Relaxed structures from a DFT study of the etch step (*O)SiF3 + HBr(g) → *OH + SiBrF3(g) (HBr breaking the last Si-O back bond; once the site has reacted with 2 HF) on α-cristobalite SiO2(101) with 4.9 single silanols per nm²

They can include metastable forms, forms that only their symmetry keeps from distorting, and reference structures, such as a clean host or a free molecule. Many lattices were held, and may come from another functional. Learned potentials proposed many of the starting structures, and made any amorphous part.

A slab (1 Br, 3 F, 18 H, 63 O and 32 Si atoms), relaxed in r2SCAN+rVV10 with the first 40 atoms held:
117
Lattice="12.8567 0 0 -2.0524 12.6918 0 0 0 25" pbc="T T F"
H 7.08 2.814 6
H 3.353 5.987 6
H -0.375 9.16 6
H 8.755 12.333 6
H 1.73 0.184 6.474
H 10.859 3.357 6.474
H 7.132 6.53 6.474
H 3.405 9.703 6.474
O 5.86 1.102 7.332
O 2.133 4.275 7.332
O 11.262 7.448 7.332
O 7.535 10.621 7.332
Si 6.589 2.542 7.355
Si 2.862 5.715 7.355
Si -0.866 8.888 7.355
Si 8.264 12.061 7.355
Si 2.254 0.295 7.843
O 9.267 0.518 7.774
Si 11.383 3.467 7.843
O 5.539 3.691 7.774
Si 7.656 6.64 7.843
O 1.812 6.864 7.774
Si 3.929 9.813 7.843
O 10.941 10.037 7.774
O 0 2.816 7.898
O 9.129 5.989 7.898
O 5.402 9.162 7.898
O 1.675 12.335 7.898
Si 5.232 0.017 8.345
O 2.383 1.84 8.29
Si 1.505 3.19 8.345
O 11.512 5.013 8.29
Si 10.634 6.363 8.345
O 7.785 8.186 8.29
Si 6.907 9.536 8.345
O 4.058 11.358 8.29
O 7.806 2.577 8.414
O 4.078 5.75 8.414
O 0.351 8.923 8.414
O 9.481 12.096 8.414
Si 10.777 11.236 8.849
Si 9.105 1.715 8.856
O 10.409 2.67 8.868
Si 5.378 4.89 8.86
O 6.68 5.848 8.864
Si 1.65 8.063 8.854
O 2.953 9.028 8.871
O -0.77 12.188 8.868
O 5.209 0.627 9.848
O 1.566 3.896 9.789
O 10.67 7.028 9.813
O 6.9 10.193 9.82
O 1.473 7.472 10.345
O 10.55 10.646 10.329
O 8.919 1.128 10.361
O 5.214 4.293 10.357
O 0.421 2.084 11.219
O 9.295 5.318 11.215
O 5.665 8.346 11.241
Si 4.626 0.374 11.321
Si 1.012 3.587 11.266
Si 10.05 6.748 11.274
Si 6.305 9.829 11.272
O 1.918 11.607 11.438
O -0.1 4.687 11.666
O 9.015 7.924 11.661
O 5.077 10.861 11.654
O 11.121 0.76 11.827
Si 9.625 1.343 11.803
O 3.655 1.53 11.829
H 4.255 10.378 11.835
Si -1.704 10.778 11.827
Si 5.787 4.439 11.873
Si 2.025 7.62 11.863
O -0.245 10.084 11.872
O 7.271 3.819 12.007
O 3.506 6.992 11.996
H 4.625 12.415 12.096
O 9.692 2.901 12.2
O -1.486 12.329 12.229
O 5.999 0.433 12.301
Si 12.639 1.045 12.29
O 2.228 3.709 12.317
Si 8.795 4.242 12.326
O 5.896 5.984 12.309
O 2.167 9.186 12.272
O 7.512 9.999 12.329
O 11.249 6.752 12.359
Si 5.039 7.345 12.369
Si 1.217 10.498 12.423
Si -0.314 5.87 12.761
O 0.994 6.824 12.821
Si 8.8 9.102 12.759
O 10.125 10.025 12.821
O 8.78 0.485 12.904
Si 3.434 2.785 12.86
O 4.806 3.634 12.872
H 5.815 0.446 13.427
O -0.146 1.709 13.771
O 8.952 4.891 13.806
O 5.087 8.055 13.817
O 1.068 11.022 13.926
H 0.709 1.655 14.224
H 9.835 4.845 14.199
O -0.701 5.227 14.203
H 5.941 8.257 14.219
O 8.381 8.476 14.196
O 2.937 2.271 14.305
Si 7.047 12.513 14.334
H 1.776 11.509 14.391
F 8.524 11.983 14.4
H -0.223 4.443 14.493
H 8.815 7.669 14.491
F 6.084 11.305 14.581
H 3.574 1.706 14.792
Br 5.386 0.366 15.148
F 8.931 0.879 15.473
